First-principles data

Compound  Case  Theory  Remark  Passivation reaction energy (negative if exothermic) exchanging atoms with F2 molecules and O2 molecules (Fermi level at mid-gap of monolayer WS2) [eV]
O dangling bond (backed by three Hf) with F in place of the O near the interface of amorphous HfO2 on monolayer WS2  1.9 Å into the a-HfO$_{2}$ from interface 1  HISS  one site in one model; not checked against measurements  -2.03